Simulation summary

With optB86b-vdW, we obtain for Cs3TlTeS (space group P21/m) a net spin moment of 0.0 μB per atom. Calculations on Hf₄Co₂In₄Sn (space group P2/m) with r2SCAN yield a net spin moment of 0.0 μB per atom. With r²SCAN+rVV10, we obtain for LaRhO₃ (lanthanum rhodate) (space group Pnma) a net spin moment of 0.0 μB per atom. Calculations on CeMoC₂ (space group Pnma) with PBE yield a net spin moment of 0.0 μB per atom. Calculations on NaLuW₂O₈ (sodium lutetium tungstate) (space group C2/c) with PBEsol yield a net spin moment of 0.0 μB per atom. Calculations on NiGeSe (space group Pca2₁) with r2SCAN yield a net spin moment of 0.0 μB per atom. Calculations on LiSrNbO₄ (space group I-4) with HSE06 yield a net spin moment of 0.0 μB per atom. Calculations on Co₂NiB (space group Pnma) with r2SCAN yield a net spin moment of 0.8 μB per atom. Calculations on LiTaWO₆ (space group Immm) with r2SCAN yield a net spin moment of 0.0 μB per atom. With r2SCAN, we obtain for AgBiSnSe₃ (space group C2/m) a net spin moment of 0.0 μB per atom. Calculations on Mn₂F₅ (space group P2₁) with r²SCAN+U+rVV10 yield a net spin moment of 1.3 μB per atom. With r2SCAN, we obtain for tetragonal scheelite bismuth vanadate a net spin moment of 0.0 μB per atom. Calculations on C₃O₃N₃Cl₃ (trichloroisocyanuric acid) (space group R-3c) with r²SCAN+D4 yield a net spin moment of 0.0 μB per atom. Calculations on K₄CrMoO₈ (space group P2₁/m) with r2SCAN yield a net spin moment of 0.0 μB per atom. Calculations on Gd₂AgAu₂ (space group I4mm) with r2SCAN yield a net spin moment of 0.0 μB per atom. With r2SCAN, we obtain for Cr2S3 (space group P6322) a net spin moment of 0.0 μB per atom.